Computed values

Crystal; Space group; System; Functional; Distance from Si to O (the 3 nearest O) [Å]; Stretching force constant between Si and O (the 3 nearest O) [eV/Å²]; Distance from Si to Al (the nearest Al) [Å]; Stretching force constant between Si and Al (the nearest Al) [eV/Å²]
alpha-Al2O3; R-3c; interstitial Si, charge +2; GGA-PBEsol; 1.68; 19.5; 2.21; 18.0